the reaction CH3CH2CH2CH* → CH3CH2CH2C* + H* on Ru(10-15)
functional: harmonic transition-state theory on r2SCAN+rVV10//rev-vdW-DF2
remark: the same calculation in rev-vdW-DF2 missed its lab check on barriers
log10 of the forward rate constant in s⁻¹ at 200 °C: 12.7
log10 of the forward rate constant in s⁻¹ at 300 °C: 12.8
log10 of the forward rate constant in s⁻¹ at 400 °C: 12.9
log10 of the reverse rate constant in s⁻¹ at 300 °C, per site at unit coverages: 4.7

O-transfer step from adsorbed MoOF₃ to the Mo(110) surface, MoOF₃* → MoF₃* + O*
functional: harmonic transition-state theory on rev-vdW-DF2
remark: this method missed its lab check on barriers; the saddle has no imaginary mode on a rigid slab; an earlier saddle may be higher
log10 of the forward rate constant in s⁻¹ at 200 °C: 8.9
log10 of the forward rate constant in s⁻¹ at 300 °C: 9.6
log10 of the forward rate constant in s⁻¹ at 400 °C: 10.1
log10 of the reverse rate constant in s⁻¹ at 300 °C, per site at unit coverages: 5.8

surface reaction CH₂CH(ads) + O(ads) → C₂H₂(ads) + OH(ads) on Rh(211)
functional: harmonic transition-state theory on r2SCAN+rVV10//rev-vdW-DF2
remark: the same calculation in rev-vdW-DF2 missed its lab check on barriers; the slab's lower magnetic state isn't used
common logarithm of the rate constant of the forward reaction in s⁻¹ per site, at 200 °C and unit coverages: 1.9
common logarithm of the rate constant of the forward reaction in s⁻¹ per site, at 300 °C and unit coverages: 3.8
common logarithm of the rate constant of the forward reaction in s⁻¹ per site, at 400 °C and unit coverages: 5.1
log10 of the reverse rate constant in s⁻¹ at 300 °C, per site at unit coverages: -2.9

elementary step SiH(CH₃)₃* → Si(CH₃)₃* + H* on F-covered Ir(111) with 11.6 preadsorbed F atoms per nm², supercell area of 1.03 nm²
functional: harmonic transition-state theory on RPBE//rev-vdW-DF2
remark: an adsorbed state may be short-lived; may be too fast, as any rise to the separated fragments isn't counted
log10 of the forward rate constant in s⁻¹ at 200 °C: 2.1
log10 of the forward rate constant in s⁻¹ at 300 °C: 3.7
log10 of the forward rate constant in s⁻¹ at 400 °C: 4.8

the reaction AlH3Cl* → AlH3* + Cl* on Al/Ir-terminated IrAl(110)
functional: harmonic transition-state theory on optB88-vdW//rev-vdW-DF2
remark: the same calculation in rev-vdW-DF2 missed its lab check on barriers; a bond is so stretched that an adsorbate may be little more than its pieces
log10 of the forward rate constant in s⁻¹ at 200 °C: 4.8
log10 of the forward rate constant in s⁻¹ at 300 °C: 6.2
log10 of the forward rate constant in s⁻¹ at 400 °C: 7.2
log10 of the reverse rate constant in s⁻¹ at 300 °C, per site at unit coverages: 10.0

the reaction Ti(N(CH3)2)Cl* → Ti(N(CH3)2)* + Cl* on Si-terminated C54-TiSi2(111)
functional: harmonic transition-state theory on optB88-vdW//rev-vdW-DF2
remark: the same calculation in rev-vdW-DF2 missed its lab check on barriers
log10 of the forward rate constant in s⁻¹ at 200 °C: 5.3
log10 of the forward rate constant in s⁻¹ at 300 °C: 6.8
log10 of the forward rate constant in s⁻¹ at 400 °C: 7.8
log10 of the reverse rate constant in s⁻¹ at 300 °C, per site at unit coverages: 11.5

reaction Ni(CH2CHCH2)(Cp)* → Ni(Cp)* + CH2CHCH2* on Al/Ni-terminated NiAl(110) precovered with 2.1 CH2CHCH2 per nm², supercell area of 0.94 nm²
functional: harmonic transition-state theory on RPBE//rev-vdW-DF2
remark: DFT didn't follow the whole path; may be too fast, as any rise to the separated fragments isn't counted; the reactant is unbound in this method, so this means little
log10 of the forward rate constant in s⁻¹ at 200 °C: -2.2
log10 of the forward rate constant in s⁻¹ at 300 °C: 0.5
log10 of the forward rate constant in s⁻¹ at 400 °C: 2.4

surface reaction SiCl₃N(CH₃)₂* → SiCl₂N(CH₃)₂* + Cl* on the Ni-terminated δ-Ni₂Si(100) surface (axes b < a < c)
functional: harmonic transition-state theory on optB88-vdW//rev-vdW-DF2
remark: the same calculation in rev-vdW-DF2 missed its lab check on barriers
log10 of the forward rate constant in s⁻¹ at 200 °C: 8.4
log10 of the forward rate constant in s⁻¹ at 300 °C: 9.1
log10 of the forward rate constant in s⁻¹ at 400 °C: 9.6
log10 of the reverse rate constant in s⁻¹ at 300 °C, per site at unit coverages: 0.4
log10 of the probability of reaction per surface impingement from the gas at 300 °C: 0.0

dissociation of adsorbed Mo(CO)₅ into adsorbed Mo(CO)₄ and CO on the Si-terminated Mo₃Si(110) surface
functional: harmonic transition-state theory on RPBE//rev-vdW-DF2
remark: a bond is so stretched that an adsorbate may be little more than its pieces; the saddle is mainly another motion than the bond's breaking
log10 of the forward rate constant in s⁻¹ at 200 °C: 12.2
log10 of the forward rate constant in s⁻¹ at 300 °C: 12.3
log10 of the forward rate constant in s⁻¹ at 400 °C: 12.4

the reaction CH3N(CH3)CH2CH(CH2)O* → CH3N(CH3)CH2CHCH2* + O* on Al-terminated θ-CuAl2(001)
functional: harmonic transition-state theory on r2SCAN+rVV10//rev-vdW-DF2
remark: the same calculation in rev-vdW-DF2 missed its lab check on barriers; the surface itself rearranges
log10 of the forward rate constant in s⁻¹ at 200 °C: 9.2
log10 of the forward rate constant in s⁻¹ at 300 °C: 9.9
log10 of the forward rate constant in s⁻¹ at 400 °C: 10.5

decomposition of the BN adsorbate to B and N adatoms on mixed Ni/Si-terminated NiSi(111)
functional: harmonic transition-state theory on r2SCAN+rVV10//rev-vdW-DF2
remark: the same calculation in rev-vdW-DF2 missed its lab check on barriers; the barrier may be far too high, as the path may not begin at the reactant's lowest pose
log10 of the forward rate constant in s⁻¹ at 200 °C: -3.8
log10 of the forward rate constant in s⁻¹ at 300 °C: -0.8
log10 of the forward rate constant in s⁻¹ at 400 °C: 1.3

elementary step CH₃CH₂C* → CH₃CHC* + H* on Si-terminated MoSi₂(101̄1) (hexagonal phase)
functional: harmonic transition-state theory on rev-vdW-DF2
remark: this method missed its lab check on barriers
log10 of the forward rate constant in s⁻¹ at 200 °C: 10.2
log10 of the forward rate constant in s⁻¹ at 300 °C: 10.6
log10 of the forward rate constant in s⁻¹ at 400 °C: 10.9
log10 of the reverse rate constant in s⁻¹ at 300 °C, per site at unit coverages: 8.5